Computed values

Mo2NbNi (Fm-3m) / DFT (PBE) / lattice constant a 6.243 Å / volumetric mass density 9.377 g/cm^3 / average nearest-neighbor distance 2.703 Å / average bond length from Ni to its 8 closest atoms 2.703 Å